DFT results

crystal & space group & system & method & remark & result \\
\hline
gas-phase reaction GeCl3(Me-amd) → GeCl2(Me-amd) + Cl & - & Me-amd: N,N'-dimethylacetamidinato & a collision-limit estimate on ωB97M-V//PBE0-D3(BJ) & not checked against measurements & log10 of an upper bound on the high-pressure rate constant in s⁻¹ at 200 °C -22.6; log10 of an upper bound on the high-pressure rate constant in s⁻¹ at 300 °C -15.6; log10 of an upper bound on the high-pressure rate constant in s⁻¹ at 400 °C -10.7 \\
amorphous Ta2O5 & - & reaction Ta-O + H2 → Ta-H + H-O of one molecule with one Ta-O bond, at one 2.02 Å bond picked as typical, with the attacked Ta bonded to 6 O, and the leaving O to 2 Ta at an angle of 167° to the bond, with the molecule beside it, before it reacts & r2SCAN+rVV10 & a learned potential made the glass & distance between the attacked Ta and the leaving O 2.02 Å; interatomic distance from the attacked Ta center to the attacking H of the reacting molecule 3.87 Å; r(attacking H···transferred H) 0.75 Å; distance between the leaving O and the transferred H 2.83 Å \\
reaction Ru(tmm)(CO)3* + O* → Ru(tmm)(CO)2* + CO2* on Ru(0001) & - & tmm: trimethylenemethane & harmonic transition-state theory on rev-vdW-DF2 & this method missed its lab check on barriers; only an estimate, as no saddle converged & 200 °C forward rate constant per site at unit coverages, log10(k/s⁻¹) -3.5; 300 °C forward rate constant per site at unit coverages, log10(k/s⁻¹) -0.6; 400 °C forward rate constant per site at unit coverages, log10(k/s⁻¹) 1.4; log10(k_rev/s⁻¹) at 300 °C, per site at unit coverages 4.9 \\
the aqueous cleavage of the Si-O bond of Si(OH)3-OSiH3 (a cluster model of SiO2) by H2PO4⁻ & - & 3 further explicit waters, etchant at 1 mol/L, an alternative to the lowest path found, associative path & PBE0-D3(BJ)/SMD//B3LYP-D4 & this method missed its lab check & maximum Gibbs energy rise from the reactants or any minimum to a later transition state at 25 °C 63.5 kJ mol⁻¹ \\
single Mo adatom on Cu(111) with 0.25 ML Sb substituted into the top layer & - & - & transition-state theory on RPBE with r2SCAN+rVV10's prefactor & not checked against measurements; functionals disagree on its spin; the added element's arrangement is assumed & adatom hop rate per path along the easy diffusion direction at 25 °C 2.1e+08 s⁻¹; adatom hop rate per path along the easy diffusion direction at 100 °C 1.3e+09 s⁻¹; adatom hop rate per path along the easy diffusion direction at 250 °C 9.8e+09 s⁻¹; adatom hop rate per path along the easy diffusion direction at 400 °C 3e+10 s⁻¹ \\
free-standing β-Ga₂O₃ (-201) slab (C2/m phase) with 6 cation layers & - & Miller indices referred to a 12.2 × 3.0 × 5.8 Å cell, 2×1 surface cell, 2 H₂O adsorbed per 45 Å² cell on each surface & r2SCAN+rVV10 & not checked against measurements & (d_1,2 − d_bulk)/d_bulk for cation planes numbered from the surface (mean over both sides of the slab) 3.5 %; (d_2,3 − d_bulk)/d_bulk for cation planes numbered from the surface (mean over both sides of the slab) -0.7 %; (d_3,4 − d_bulk)/d_bulk for cation planes numbered from the surface (mean over both sides of the slab) 0.9 % \\
InGaZnO₄ & P2/m & Sn atom occupying a Ga lattice site paired with the Ga vacancy, Ga and Zn ordered in rows, charge -2, atom: Sn with 5 O at 1.95 to 2.07 Å, part of the defect & HSE06 ΔSCF on r2SCAN geometries & such values missed their lab check, which had only other elements & Sn 3d core-level binding energy shift relative to substitutional Sn on the Ga site in charge state +1 -1.45 eV \\
amorphous TiO₂ with 4.1 OH per 100 Å² of surface & - & MoO2Br2 adsorbed, 1.46 nm² supercell & transition-state theory on HSE06-D3(BJ)//r2SCAN+rVV10 & not checked against measurements; one patch of a glass that a learned potential made & E_a(molecular desorption, 250 °C) in the Arrhenius rate law 1.21 eV; log10 of the rate constant for non-dissociative desorption in s⁻¹ at 150 °C 4.1; log10 of the rate constant for non-dissociative desorption in s⁻¹ at 250 °C 6.9; log10 of the rate constant for non-dissociative desorption in s⁻¹ at 350 °C 8.7; log10 of the rate constant for non-dissociative desorption in s⁻¹ at 450 °C 10.1 \\
Mo(110), with half a layer of O in threefold hollows (2×1) & - & surface Mo atom (bonded to O and 10 Mo, and to Cl of the adsorbate; 1.1 Å below the adsorbate-free surface's top heavy atom; one of 4 alike) beside reacted MoOCl4 (split into Cl3MoO (on Mo and O) and Cl (on Mo)), coverage 0.89 per nm² & r2SCAN ΔSCF on r2SCAN+rVV10 geometries & its lab check passed, but had no case like this; other products may be lower & E_B(Mo 3d5/2) (E_F = 0, calibrated to one experimental line) 228.05 eV; Mo 3d5/2 binding energy shift relative to the substrate peak 0.16 eV; initial-state contribution to the substrate-referenced molybdenum 3d5/2 binding-energy shift 0.31 eV; final-state component of the Mo 3d5/2 CLS (referenced to the substrate line) -0.15 eV \\
ClF₃ adsorbed on hydroxylated α-cristobalite SiO₂(101) with 4.9 single Si–OH groups per nm² & - & associative (non-dissociative) adsorption at 0.61 nm⁻² & HSE06-D3//r2SCAN+rVV10 & the same calculation in r2SCAN+rVV10 missed its lab check; at best metastable, as a reacted form is lower in r2SCAN+rVV10 & adsorption energy, negative when adsorption is favourable -0.56 eV \\
gas-phase ion-pair formation e⁻ + Al(tBu)3 → Al(tBu)2⁻ + tBu⁺ + e⁻ & - & - & PBE0-D3(BJ)//ωB97X-D3(BJ) & not checked against measurements & thermodynamic energy threshold E_thr at 0 K 8.35 eV \\
In-Ga-O in the amorphous phase (In:Ga at. ratio 1:2) & - & Ga atom (bonded to 6 O; 2.55 Å from the defect) at interstitial H (charge -1; as a hydroxyl; nearest metals Ga at 2.3 Å, Ga at 2.5 Å, In at 2.7 Å, Ga at 2.9 Å and In at 3.1 Å) & r2SCAN & not checked against measurements; a learned potential made the glass; metals trap two of the electrons, and in HSE06 such forms are almost never as stable as charge +1; without the cell's charged background, about 0.2 eV higher per unit of positive charge; with the core hole its sign may differ & initial-state Ga 1s core-level binding energy shift relative to the Ga average in the defect-free film -0.10 eV; initial-state chemical shift of the Ga 1s XPS binding energy from the same atom's defect-free value 0.28 eV \\
regular Zn-O bonding site near the all-amorphous interface of HfO₂ on InGaZnO₄ & - & 0.4 Å into the amorphous HfO2 from interface 1, total charge 0, reaction: Zn-O + H2 → Zn-H + H-O & HSE06 + transition-state theory with a kT/h prefactor & one path at one site in one model; the products have a lower arrangement; not checked against measurements & log10 k_r (s⁻¹, ZPE-corrected, T = 125 °C) 9.4; log10 k_r (s⁻¹, ZPE-corrected, T = 400 °C) 11.1 \\
gas-phase reaction Ru(MeCp)(dmpd) + H2 → Ru(MeCp)H + Hdmpd & - & dmpd: 2,4-dimethylpentadienyl & CCSD(T)//PBE0-D3(BJ) & not checked against measurements; the saddle lies below the separated products; oxidative addition wasn't searched & one-step activation enthalpy at 298 K relative to the separated reactants 198.9 kJ mol⁻¹ \\
SrTiO₃ with the perovskite structure & - & (110) film at -1% biaxial strain, space group Imm2 & DD-PBE0 on r2SCAN+rVV10 geometries & not checked against measurements & calculated E_gap 3.39 eV \\
interstitial nitrogen in a monoclinic ZrO₂(010) stack between TiN(001) electrodes, enriched by 5.5 O per nm² & - & at interface 1, 0.7 Å away from the last atomic plane of the electrode, 9.2×10¹³ cm⁻² & HSE06 & one site in one model & number of electrons the electrode gains from the defect, from Bader analysis -0.96; Bader partial charge of N -1.01 e \\